First-principles data

Compound & Symmetry & System & Method & Remark & Result \\
\hline
amorphous Si$_{3}$N$_{4}$ surface with 4.3 NH$_{2}$ nm⁻² and 4.3 NH nm⁻² & - & tricarbonyl(cycloheptatriene)molybdenum adsorbed, 1.16 nm² surface unit cell & transition-state theory on rev-vdW-DF2//r2SCAN+rVV10 & not checked against measurements; one patch of a glass that a learned potential made; the slab has a lower form & activation energy for molecular desorption from the Arrhenius equation at 250 °C 0.68 eV; base-10 logarithm of the rate constant for desorption of the intact molecule in s⁻¹ at 150 °C 9.7; base-10 logarithm of the rate constant for desorption of the intact molecule in s⁻¹ at 250 °C 11.3; base-10 logarithm of the rate constant for desorption of the intact molecule in s⁻¹ at 350 °C 12.3; base-10 logarithm of the rate constant for desorption of the intact molecule in s⁻¹ at 450 °C 13.0 \\
gas-phase reaction SiH2(AsH3) → SiH2 + AsH3 & - & - & a collision-limit estimate on CCSD(T)//PBE0-D3(BJ) & not checked against measurements; a species has a lower, rearranged form & upper-bound log10 k(p→∞) at 200 °C, with k in s⁻¹ 8.8; upper-bound log10 k(p→∞) at 300 °C, with k in s⁻¹ 10.2; upper-bound log10 k(p→∞) at 400 °C, with k in s⁻¹ 11.1 \\
the gas-phase reaction MnCl2 → MnCl + Cl & - & - & a collision-limit estimate on ωB97M(2)//PBE0-D3(BJ) & not checked against measurements & upper-bound log10 k(p→∞) at 200 °C, with k in s⁻¹ -31.3; upper-bound log10 k(p→∞) at 300 °C, with k in s⁻¹ -22.9; upper-bound log10 k(p→∞) at 400 °C, with k in s⁻¹ -17.0 \\
amorphous SiCN:H dielectric whose H atomic fraction is 21% (represented by Si$_{46}$N$_{32}$C$_{26}$H$_{28}$) & - & reaction Si-H + NH3 → Si-NH2 + H2 of one molecule with one Si-H bond, attack at Si bearing 1 H and 3 C, leaving H attached to 1 Si, at one 1.49 Å bond selected for a low-energy TS & r2SCAN+rVV10 & not checked against measurements; the glass is a bond-switching model; this glass's gap and easiest reactions may be those of defects & pre-reactive complex energy relative to the separated reactants (free molecule and empty glass) -0.41 eV \\
H_i defect in amorphous In-Ga oxide, cation ratio In:Ga = 3:1 & - & 180-atom model no. 4 & HISS & a learned potential made the glass; not checked against measurements & E$_{c}$ − E(+1/-1) between the ground-state sites of the two charge states (q = -1: hydride only) -0.69 eV; E$_{CBM}$ − ε(+1/-1), each charge state in its own ground-state site -0.57 eV \\
gas-phase dissociative ionization e⁻ + InMe2(O2CH) → InMe2⁺ + O2CH + 2 e⁻ & - & - & B2GP-PLYP-D3(BJ)//ωB97X-D3(BJ) & not checked against measurements & thermodynamic threshold energy at 0 K 10.61 eV \\
isolated neutral Nb–Ba atom pair & - & lowest-lying state found, central collision (b = 0), energy in the centre-of-mass frame & scalar-relativistic Hartree-Fock & not checked against measurements & distance of closest approach at 1 eV 2.450 Å; distance of closest approach at 3 eV 2.195 Å; distance of closest approach at 10 eV 1.878 Å; distance of closest approach at 30 eV 1.586 Å; distance of closest approach at 100 eV 1.271 Å; distance of closest approach at 300 eV 0.986 Å \\
SiClI$_{2}$* → SiClI* + I* on Ni/Si-terminated NiSi(111) & - & - & harmonic transition-state theory on r2SCAN+rVV10//rev-vdW-DF2 & the same calculation in rev-vdW-DF2 missed its lab check on barriers; the surface itself rearranges; a bond is so stretched that an adsorbate may be little more than its pieces & log10 of the reverse rate constant in s⁻¹ at 300 °C, per site at unit coverages 2.9 \\
Mo(HN(CH$_{3}$)$_{2}$)(NH$_{2}$)* → Mo(NH$_{2}$)* + HN(CH$_{3}$)$_{2}$* on the Mo/N-terminated β-Mo$_{2}$N(001) surface & - & - & optB88-vdW//rev-vdW-DF2 & the same calculation in rev-vdW-DF2 missed its lab check & activation energy (E$_{a}$) relative to the adsorbed reactant state 0.72 eV \\
the gas-phase dissociative ionization e⁻ + GeBrI2 → GeI2⁺ + Br + 2 e⁻ & - & - & ωB97M-V//ωB97X-D3(BJ) & not checked against measurements & thermodynamic threshold energy at 0 K 10.55 eV \\
a-InGaZnO$_{4}$ cooled at a rate of 270 × 10¹² K/s & - & 24 In atoms, quenched sample no. 5, free of defects & HSE06 on r2SCAN geometries & such values missed their lab check, which had only other elements; a learned potential made the glass & mean absolute C_Q(¹¹⁵In) (all sites) 227 MHz; magnitude of the ¹¹⁵In quadrupole coupling constant C_Q averaged over the 14 atoms with 5 O nearest neighbors 247 MHz; magnitude of the ¹¹⁵In quadrupole coupling constant C_Q averaged over the 9 atoms with 6 O nearest neighbors 186 MHz \\
rutile-phase TiO$_{2}$ containing 2 In and 2 Ta in place of Ti atoms per 8 formula units & - & lowest arrangement found, stress-free, space group Ima2, the ideal rutile cell's axes a ≤ b & r2SCAN+rVV10 & this method missed its lab check; undoped rutile TiO2 comes out much too soft & a-axis soft-mode frequency 98 cm⁻¹; frequency of the soft mode polarized along b 98 cm⁻¹; frequency of the soft mode polarized along c 62 cm⁻¹; soft-mode fraction of the ionic dielectric constant along a 0.56; ratio of the soft-mode dielectric strength to the ionic permittivity along b 0.56; fraction of the c-axis ionic permittivity due to the soft mode 0.13 \\
orthorhombic Ni$_{2}$Si & Pnma, No. 62 & freestanding 0.49-nm-thick (100)-oriented thin film, 12 atomic planes thick, nickel outermost on each side, initially 0.63 Å from the nickel plane beneath & r2SCAN & - & relaxed interlayer spacing d_1,2 (layers numbered from the top) 0.911 Å; relaxed interlayer distance between layers 2 and 3 from the top (negative because their order is reversed) -0.367 Å; relaxed interlayer spacing d_3,4 (layers numbered from the top) 0.113 Å \\
bare molybdenum(110) versus amorphous SiO$_{2}$, OH coverage 4.1 nm⁻² & - & initial uptake of MoOCl4 after the inhibitor pyridine (100 Pa; a full layer wherever it stays), P$_{prec}$ = 10 Pa & transition-state theory on optB88-vdW//r2SCAN+rVV10 (no better than guessing on published processes) & r2SCAN+rVV10 missed its lab check on sticking probabilities; first steps on ideal surfaces, not a film's selectivity; one patch of a glass that a learned potential made; the limits are for a further step that takes 1 s or no time; the slab has a lower form; this approach missed its lab check on selectivity; uptake on Mo(110) may be too high & lower bound on the uptake rate on Mo(110) relative to that on SiO$_{2}$ at 550 °C, as log10 -2.4; upper bound of log_10(r_Mo(110)/r_SiO$_{2}$), r = uptake rate, at 550 °C 2.4 \\
gaseous RuO2H & - & name: hydridodioxoruthenium & ωB97X-D3(BJ) & - & stockholder (Hirshfeld) charge on Ru 0.67 e; Hirshfeld (stockholder) charge of each O atom -0.31 e; stockholder (Hirshfeld) charge on H -0.06 e; Hirshfeld spin density on Ru 0.86; Hirshfeld spin density on each oxygen atom 0.06; Hirshfeld spin density on H 0.03 \\
bare (0001) face of ruthenium & - & reaction RuO4 → RuO3* + O* at a full inhibitor layer of pivalic acid (bound by tBuCOOH → C5H9O2* + ½ H2; 3.8 per nm²), less one molecule per cell,, in-plane cell area 1.57 nm², pressure of the gas 10 Pa & transition-state theory on optB88-vdW//r2SCAN+rVV10 & not checked against measurements; an unconfirmed saddle; other bonds change too; with estimated vibrations & lg(r$_{net}$ / s⁻¹) per site, competing pathways excluded, T = 150 °C 4.3; lg(r$_{net}$ / s⁻¹) per site, competing pathways excluded, T = 250 °C 4.3; lg(r$_{net}$ / s⁻¹) per site, competing pathways excluded, T = 350 °C 4.2 \\
cubic Ni & Fm$\bar{3}$m, No. 225 & bound vacancy–helium pair, FM, He coordinated by 12 Ni & RPBE & not checked against measurements & vacancy trapping energy of interstitial helium neglecting zero-point energy (positive when trapping is favorable) 2.72 eV; E$_{bind}$(He_i–vacancy) incl. ZPE (attraction positive) 2.72 eV \\
gas-phase EI fragmentation pathway SiCl$_{3}$(O$_{2}$CH) + e⁻ → SiCl$_{2}$(O$_{2}$CH) + Cl⁺ + 2e⁻ & - & - & B2GP-PLYP-D3(BJ)//ωB97X-D3(BJ) & not checked against measurements & thermodynamic threshold energy at 0 K 17.58 eV \\
gas-phase dissociative ionization e⁻ + Co(allyl)(CO)3 → Co(CO)3⁺ + allyl + 2 e⁻ & - & - & PBE0-D3(BJ)//ωB97X-D3(BJ) & not checked against measurements; the double hybrid and the other functionals disagree & thermodynamic threshold energy at 0 K 9.28 eV \\
Al in place of one Si atom 4.4 Å below the Co/Si-terminated CoSi(100) surface & - & - & BEEF-vdW on rescaled rev-vdW-DF2 geometries & the same calculation in rev-vdW-DF2 missed its lab check on pure metals; the clean slab may be magnetic & formation energy of substitutional Al on the Si site (referenced to the elemental solids) 0.03 eV \\
reaction Ti(CH3CH(CH3)OH)(CH3CH(CH3)O)(NH2)* → Ti(CH3CH(CH3)O)(NH2)* + CH3CH(CH3)OH* on N/Ti-terminated TiN(100) & - & - & optB88-vdW//rev-vdW-DF2 & this method puts whole depositions too far uphill & reaction energy at infinite separation of the adsorbed species 0.07 eV \\
non-crystalline TiO$_{2}$ with 4.1 surface OH groups per square nanometer & - & reaction [C5H13O2Si]* + Ru(tmm)(CO)3 → [C5H13O2Si]Ru(tmm)(CO)2* + CO (Ru(tmm)(CO)3 = tricarbonyl(trimethylenemethane)ruthenium) at a full inhibitor layer of trimethoxy(propyl)silane (bound by Si(nPr)(OMe)3 + H* → SiC5H13O2* + CH4O; 2.0 per nm²), 1.46 nm² surface unit cell & r2SCAN+rVV10 & not checked against measurements; an unconfirmed saddle; one patch of a glass that a learned potential made & TS energy relative to separated reactants 1.05 eV; E$_{a}$ from the adsorbed state 1.71 eV \\
the reaction Ir(hfac)* → Ir* + hfac* on Ir(211) & - & hfac: hexafluoroacetylacetonate & harmonic transition-state theory on optB88-vdW//rev-vdW-DF2 & the same calculation in rev-vdW-DF2 missed its lab check on barriers; the barrier may be too low, as DFT didn't follow the whole path & log10 of the forward rate constant in s⁻¹ at 200 °C 6.2; log10 of the forward rate constant in s⁻¹ at 300 °C 7.4; log10 of the forward rate constant in s⁻¹ at 400 °C 8.3; log10 of the reverse rate constant in s⁻¹ at 300 °C, per site at unit coverages 6.9 \\
H-passivated Si$_{0.75}$Ge$_{0.25}$(001)-2×1, except at the reaction site & - & reaction Si2H6(g) → SiH3* + SiH3* (dissociative adsorption) at the two atoms of one dimer (bare Si and bare Si), surface cell area 2.41 nm² & HSE06-D3(BJ)//r2SCAN+rVV10 with a CCSD(T) cluster correction & not checked against measurements; one random arrangement of the alloy & adsorption energy of the reactant before it reacts (negative values mean binding) -0.43 eV; ΔE$_{rxn}$ from the separated reactants to the product -2.74 eV \\